ZrPt₅ (Cmmm) by DFT (r2SCAN) => NN Zr–Pt separation 2.78 angstrom, closest Pt–Pt contact distance 2.80 angstrom
Y₃Ru₂Zn (P4/mmm) by DFT (r2SCAN) => NN Y–Ru separation 2.91 angstrom, NN Y–Zn separation 3.10 angstrom
Mg₆Pd₂Pt (P3̄m1) by DFT (r2SCAN) => NN Mg–Pt separation 2.58 angstrom, NN Mg–Pd separation 2.69 angstrom
Cs₄Th₂(P₂S₆)₃ (P1̄) by r2SCAN+rVV10 => NN P–S separation 1.97 angstrom, NN Th–S separation 2.83 angstrom, NN Cs–S separation 3.44 angstrom
Y₂Pt₃CuGe₄ (P4̄m2) by DFT (r2SCAN) => NN Pt–Ge separation 2.43 angstrom, NN Cu–Ge separation 2.50 angstrom, NN Y–Ge separation 3.16 angstrom
LiCrGe₂O₆ (P2₁/c) by r2SCAN+U => NN Ge–O separation 1.71 angstrom, NN Cr–O separation 1.92 angstrom, NN Li–O separation 2.03 angstrom
AgInGeS₃ (Cmcm) by DFT (r2SCAN) => NN Ag–S separation 2.42 angstrom, NN Ge–S separation 2.45 angstrom, NN In–S separation 2.59 angstrom
V6CrGa (Amm2) by DFT (r2SCAN) => closest V–V contact distance 2.49 angstrom, NN V–Cr separation 2.54 angstrom, NN V–Ga separation 2.60 angstrom